Simulation summary

## Mo5 O8 Sr1 (P2$_{1}$/c), temperature: 900, bands: hse06, doping: 19
Boltzmann transport at a constant relaxation time (r2SCAN's bands fitted to HSE06's, with spin-orbit coupling) results
thermopower at 900 K for 10¹⁹ cm⁻³ hole doping within the constant scattering time approximation: 131 uV/K
hole conductivity effective mass at 900 K and a carrier concentration of 10¹⁹ cm⁻³: 3.49 m_0
p-type complexity factor N$_{v}$*K* at 900 K and p = 10¹⁹ cm⁻³: 0.5
p-type PF_max (900 K, τ = 10 fs): 15.7 μW/(cm K²)
best-axis power factor S²σ at optimal hole doping at 900 K for a relaxation time of 10 fs: 42.9 μW/(cm K²)
best-to-worst-axis S²σ ratio at 900 K, at the hole concentration that maximizes the best-axis S²σ: 21.6

## O8 Pd3 Sn1 (P2$_{1}$/c), temperature: 900, bands: hse06, doping: 19
Boltzmann transport at a constant relaxation time (r2SCAN's bands fitted to HSE06's, with spin-orbit coupling) results
thermopower at 900 K for 10¹⁹ cm⁻³ hole doping within the constant scattering time approximation: 697 uV/K
hole conductivity effective mass at 900 K and a carrier concentration of 10¹⁹ cm⁻³: 7.54 m_0
p-type complexity factor N$_{v}$*K* at 900 K and p = 10¹⁹ cm⁻³: 1.0
p-type PF_max (900 K, τ = 10 fs): 33.3 μW/(cm K²)
best-axis power factor S²σ at optimal hole doping at 900 K for a relaxation time of 10 fs: 67.5 μW/(cm K²)
best-to-worst-axis S²σ ratio at 900 K, at the hole concentration that maximizes the best-axis S²σ: 9.9